{"formula": "Y2Mn2Ga2B", "sg": "C2/m, No. 12", "case": "+1% biaxial strain in the (100) plane", "xc": "DFT-r2SCAN", "average DOS within approximately ±0.2 eV of the Fermi level [states/eV per atom]": 0.597, "ΔE vs. the undeformed cell [meV per atom]": 2.108, "average in-plane stress (tensile positive) [GPa]": 1.981}
{"formula": "Nb2MoPt", "sg": "P4/mmm, No. 123", "xc": "WC", "average DOS within approximately ±0.2 eV of the Fermi level [states/eV per atom]": 0.927, "average electron speed at the Fermi level [10⁵ m/s]": 3.856}
{"formula": "Ag3SCl2", "sg": "Immm, No. 71", "xc": "r2SCAN+rVV10", "average DOS within approximately ±0.2 eV of the Fermi level [states/eV per atom]": 0.364}
{"formula": "CrRu2ZnN", "sg": "P4/mmm, No. 123", "xc": "DFT-r2SCAN", "average DOS within approximately ±0.2 eV of the Fermi level [states/eV per atom]": 0.368, "spin polarization ratio near the Fermi energy [%]": 38.16, "VRH shear modulus G [GPa]": 118.9, "polycrystalline Young's modulus (Hill) [GPa]": 302.8, "elastic modulus C11 [GPa]": 446.4, "elastic modulus C12 [GPa]": 143.6}
{"formula": "Li2MoF6", "sg": "P312, No. 149", "case": "-1.5% biaxial strain in the (0001) plane", "xc": "DFT-PBEsol", "average DOS within approximately ±0.2 eV of the Fermi level [states/eV per atom]": 0.862, "spin polarization ratio near the Fermi energy [%]": 100, "largest local magnetic moment (spin contribution) [Bohr magnetons]": 1.676, "ΔE vs. the undeformed cell [meV per atom]": 2.022, "average in-plane stress (tensile positive) [GPa]": -1.412}
{"formula": "YPt2Sn2", "sg": "I4/mmm, No. 139", "xc": "DFT-r2SCAN", "average DOS within approximately ±0.2 eV of the Fermi level [states/eV per atom]": 0.471}
{"formula": "γ′-NbCo3", "case": "+0.8% uniaxial strain along [001]", "xc": "LDA+SOC", "average DOS within approximately ±0.2 eV of the Fermi level [states/eV per atom]": 1.074, "average electron speed at the Fermi level [10⁵ m/s]": 2.506}
{"formula": "Co6PtNi", "sg": "C2/m, No. 12", "xc": "HISS", "average DOS within approximately ±0.2 eV of the Fermi level [states/eV per atom]": 0.219, "spin polarization ratio near the Fermi energy [%]": -16.60, "largest local magnetic moment (spin contribution) [Bohr magnetons]": 2.327}
{"formula": "Ta2CrOs", "sg": "P4/mmm", "xc": "WC", "average DOS within approximately ±0.2 eV of the Fermi level [states/eV per atom]": 0.385, "average electron speed at the Fermi level [10⁵ m/s]": 3.787}
{"formula": "CrCu3", "sg": "I4/mmm, No. 139", "xc": "DFT-r2SCAN", "remark": "not the ground state", "average DOS within approximately ±0.2 eV of the Fermi level [states/eV per atom]": 0.311, "spin polarization ratio near the Fermi energy [%]": 5.94, "largest local magnetic moment (spin contribution) [Bohr magnetons]": 3.629}
{"formula": "Y2RuZnC", "sg": "P4/mmm, No. 123", "case": "+2% biaxial strain in the (100) plane, other dimensions held", "xc": "optPBE-vdW", "average DOS within approximately ±0.2 eV of the Fermi level [states/eV per atom]": 0.345, "ΔE vs. the undeformed cell [meV per atom]": 14.82, "average in-plane stress (tensile positive) [GPa]": 5.912}
{"formula": "Ca2Al3Ga5", "sg": "Amm2", "case": "+1% biaxial strain in the (010) plane", "xc": "DFT (LDA)", "average DOS within approximately ±0.2 eV of the Fermi level [states/eV per atom]": 0.233}